{"formula": "La2CoC", "sg": "Immm", "xc": "r2SCAN+rVV10", "exfoliation energy [meV/Å^2]": 74.3, "E_exfol/atom [meV atom⁻¹]": 253, "density of states D(EF) of the free-standing layer [per eV per atom]": 0.64, "Φ_monolayer [eV]": 3.09, "net magnetic moment of the monolayer [μB per formula unit]": 1.35}
{"formula": "hexagonal Ni2 Sb1 Se2", "sg": "P6_3/mmc", "xc": "r2SCAN+rVV10", "exfoliation energy [meV/Å^2]": 33.0, "E_exfol/atom [meV atom⁻¹]": 80, "density of states D(EF) of the free-standing layer [per eV per atom]": 0.38, "Φ_monolayer [eV]": 5.58, "layer thickness between outermost atomic planes [angstrom]": 4.90}
{"formula": "ReCl3", "sg": "R-3m", "xc": "r2SCAN+rVV10", "exfoliation energy [meV/Å^2]": 12.0, "E_exfol/atom [meV atom⁻¹]": 45, "single-layer ionization energy (IE) [eV]": 6.85}
{"formula": "orthorhombic manganese diselenide", "sg": "Cmce", "xc": "r2SCAN+rVV10", "exfoliation energy [meV/Å^2]": 19.3, "E_exfol/atom [meV atom⁻¹]": 71, "exfoliation energy relative to a lower-energy bulk stacking [meV/Å^2]": 20.7, "Φ_monolayer [eV]": 5.22}
{"formula": "C12H12BIN8Pb", "sg": "P-1", "xc": "r2SCAN+rVV10", "exfoliation energy [meV/Å^2]": 15.6, "E_exfol/atom [meV atom⁻¹]": 18, "single-layer ionization energy (IE) [eV]": 5.02}
{"formula": "trigonal Cr1 S1 Te1", "sg": "P3m1", "xc": "r2SCAN+rVV10", "exfoliation energy [meV/Å^2]": 23.6, "E_exfol/atom [meV atom⁻¹]": 82, "density of states D(EF) of the free-standing layer [per eV per atom]": 0.33, "vacuum level shift ΔE_vac across the layer [eV]": 1.07, "net magnetic moment of the monolayer [μB per formula unit]": 2.62}
{"formula": "HgGaSeBr", "sg": "P3m1", "xc": "r2SCAN+rVV10", "exfoliation energy [meV/Å^2]": 20.9, "E_exfol/atom [meV atom⁻¹]": 65, "vacuum level shift ΔE_vac across the layer [eV]": 1.25, "layer thickness between outermost atomic planes [angstrom]": 6.34}
{"formula": "trigonal molybdenum sulfoselenide", "sg": "P-3m1", "xc": "r2SCAN+rVV10", "exfoliation energy [meV/Å^2]": 21.0, "E_exfol/atom [meV atom⁻¹]": 64, "exfoliation energy relative to a lower-energy bulk stacking [meV/Å^2]": 22.9, "vacuum level shift ΔE_vac across the layer [eV]": 0.74}
{"formula": "rhombohedral Ge2 P2 Sr1", "sg": "R-3m", "xc": "r2SCAN+rVV10", "exfoliation energy [meV/Å^2]": 45.9, "E_exfol/atom [meV atom⁻¹]": 120, "single-layer ionization energy (IE) [eV]": 4.89, "1L electron affinity [eV]": 3.96}
{"formula": "tetragonal gadolinium oxide bromide", "sg": "P4/nmm", "xc": "r2SCAN+rVV10", "exfoliation energy [meV/Å^2]": 18.9, "E_exfol/atom [meV atom⁻¹]": 47, "single-layer ionization energy (IE) [eV]": 7.52, "1L electron affinity [eV]": 3.07, "layer thickness between outermost atomic planes [angstrom]": 5.61}
{"formula": "YAuGeTe3", "sg": "Cmcm", "xc": "r2SCAN+rVV10", "exfoliation energy [meV/Å^2]": 21.8, "E_exfol/atom [meV atom⁻¹]": 84, "single-layer ionization energy (IE) [eV]": 4.26, "1L electron affinity [eV]": 4.20}
{"formula": "monoclinic Cl4 Ge1 Mn1", "sg": "C2/m", "xc": "r2SCAN+U+rVV10", "exfoliation energy [meV/Å^2]": 12.1, "E_exfol/atom [meV atom⁻¹]": 50, "single-layer ionization energy (IE) [eV]": 7.03, "1L electron affinity [eV]": 3.51}
{"formula": "monoclinic Br6 Ce2 Li1", "sg": "C2/m", "xc": "r2SCAN+rVV10", "exfoliation energy [meV/Å^2]": 12.7, "E_exfol/atom [meV atom⁻¹]": 63, "single-layer ionization energy (IE) [eV]": 4.00, "1L electron affinity [eV]": 3.83}
{"formula": "monoclinic alumina trihydrate", "sg": "P2_1/c", "xc": "r2SCAN+rVV10", "exfoliation energy [meV/Å^2]": 47.7, "E_exfol/atom [meV atom⁻¹]": 74, "single-layer ionization energy (IE) [eV]": 6.38, "1L electron affinity [eV]": 1.07, "layer thickness between outermost atomic planes [angstrom]": 3.61}
{"formula": "rhombohedral germanium monotelluride", "sg": "R-3m", "xc": "r2SCAN+rVV10", "exfoliation energy [meV/Å^2]": 29.8, "E_exfol/atom [meV atom⁻¹]": 208, "exfoliation energy relative to a lower-energy bulk stacking [meV/Å^2]": 30.2}
{"formula": "orthorhombic Ca2 Ir1 La1", "sg": "Amm2", "xc": "r2SCAN+rVV10", "exfoliation energy [meV/Å^2]": 60.4, "E_exfol/atom [meV atom⁻¹]": 248, "density of states D(EF) of the free-standing layer [per eV per atom]": 0.62, "vacuum level shift ΔE_vac across the layer [eV]": 0.08, "layer thickness between outermost atomic planes [angstrom]": 5.23}
{"formula": "orthorhombic Cu1 F11 Rh2", "sg": "Iba2", "xc": "r2SCAN+rVV10", "exfoliation energy [meV/Å^2]": 11.9, "E_exfol/atom [meV atom⁻¹]": 30, "single-layer ionization energy (IE) [eV]": 8.86, "1L electron affinity [eV]": 8.68, "net magnetic moment of the monolayer [μB per formula unit]": 4}
{"formula": "La2(C3H2O6)3·6H2O", "sg": "R32", "xc": "r2SCAN+rVV10", "exfoliation energy [meV/Å^2]": 40.1, "E_exfol/atom [meV atom⁻¹]": 62, "rigid-layer exfoliation energy [meV/Å^2]": 87.4, "single-layer ionization energy (IE) [eV]": 6.70}
{"formula": "monoclinic Hf2 Te6 Ti1", "sg": "C2/m", "xc": "r2SCAN+rVV10", "exfoliation energy [meV/Å^2]": 18.2, "E_exfol/atom [meV atom⁻¹]": 80, "exfoliation energy relative to a lower-energy bulk stacking [meV/Å^2]": 20.9, "density of states D(EF) of the free-standing layer [per eV per atom]": 0.29, "valence–conduction band overlap in the monolayer [eV]": 0.31}
{"formula": "CrNb2Se6", "sg": "P-1", "xc": "r2SCAN+rVV10", "exfoliation energy [meV/Å^2]": 20.5, "E_exfol/atom [meV atom⁻¹]": 73, "exfoliation energy relative to a lower-energy bulk stacking [meV/Å^2]": 22.1, "density of states D(EF) of the free-standing layer [per eV per atom]": 0.18, "Φ_monolayer [eV]": 5.27}
{"formula": "orthorhombic iron(III) oxybromide", "sg": "Pmmn", "xc": "r2SCAN+U+rVV10", "exfoliation energy [meV/Å^2]": 16.0, "E_exfol/atom [meV atom⁻¹]": 34, "single-layer ionization energy (IE) [eV]": 6.89, "1L electron affinity [eV]": 5.21}
{"formula": "monoclinic Cl4 Cu1 Mn1", "sg": "P2/m", "xc": "r2SCAN+U+rVV10", "exfoliation energy [meV/Å^2]": 13.2, "E_exfol/atom [meV atom⁻¹]": 49, "exfoliation energy relative to a lower-energy bulk stacking [meV/Å^2]": 14.0, "density of states D(EF) of the free-standing layer [per eV per atom]": 0.42}
{"formula": "hexagonal O9 Sb2 Si3", "sg": "P6_3/m", "xc": "r2SCAN+rVV10", "exfoliation energy [meV/Å^2]": 45.8, "E_exfol/atom [meV atom⁻¹]": 134, "rigid-layer exfoliation energy [meV/Å^2]": 57.9, "single-layer ionization energy (IE) [eV]": 6.66}
{"formula": "hexagonal lanthanum(II) bromide", "sg": "P6_3/mmc", "xc": "r2SCAN+rVV10", "exfoliation energy [meV/Å^2]": 12.6, "E_exfol/atom [meV atom⁻¹]": 61, "single-layer ionization energy (IE) [eV]": 4.44, "1L electron affinity [eV]": 3.54}
{"formula": "rhombohedral Br8 Ge1 Sn3", "sg": "R-3m", "xc": "r2SCAN+rVV10", "exfoliation energy [meV/Å^2]": 11.3, "E_exfol/atom [meV atom⁻¹]": 58, "single-layer ionization energy (IE) [eV]": 6.57}
{"formula": "BiNi2Se2", "sg": "P63/mmc", "xc": "r2SCAN+rVV10", "exfoliation energy [meV/Å^2]": 30.7, "E_exfol/atom [meV atom⁻¹]": 77, "density of states D(EF) of the free-standing layer [per eV per atom]": 0.45, "Φ_monolayer [eV]": 5.46, "layer thickness between outermost atomic planes [angstrom]": 4.90}
{"formula": "C10H10CaO8S2", "sg": "P-1", "xc": "r2SCAN+rVV10", "exfoliation energy [meV/Å^2]": 19.4, "E_exfol/atom [meV atom⁻¹]": 37, "rigid-layer exfoliation energy [meV/Å^2]": 38.8, "single-layer ionization energy (IE) [eV]": 6.12, "1L electron affinity [eV]": 2.99}
{"formula": "hexagonal tungsten telluride", "sg": "P-6m2", "xc": "r2SCAN+rVV10", "exfoliation energy [meV/Å^2]": 13.9, "E_exfol/atom [meV atom⁻¹]": 50, "exfoliation energy relative to a lower-energy bulk stacking [meV/Å^2]": 22.0, "single-layer ionization energy (IE) [eV]": 4.88}
{"formula": "C24H16Cu4N30", "sg": "P-1", "xc": "r2SCAN+rVV10", "exfoliation energy [meV/Å^2]": 15.6, "E_exfol/atom [meV atom⁻¹]": 19, "single-layer ionization energy (IE) [eV]": 4.50, "1L electron affinity [eV]": 3.89}
{"formula": "monoclinic As1 Bi3 S6", "sg": "P2_1/m", "xc": "r2SCAN+rVV10", "exfoliation energy [meV/Å^2]": 43.3, "E_exfol/atom [meV atom⁻¹]": 99, "rigid-layer exfoliation energy [meV/Å^2]": 68.3}
{"formula": "Eu2TeI2", "sg": "R-3m", "xc": "r2SCAN+rVV10", "exfoliation energy [meV/Å^2]": 11.4, "E_exfol/atom [meV atom⁻¹]": 42, "single-layer ionization energy (IE) [eV]": 4.25}
{"formula": "SrAs2O4", "sg": "C2", "xc": "r2SCAN+rVV10", "exfoliation energy [meV/Å^2]": 12.9, "E_exfol/atom [meV atom⁻¹]": 26, "exfoliation energy relative to a lower-energy bulk stacking [meV/Å^2]": 13.3, "single-layer ionization energy (IE) [eV]": 6.22}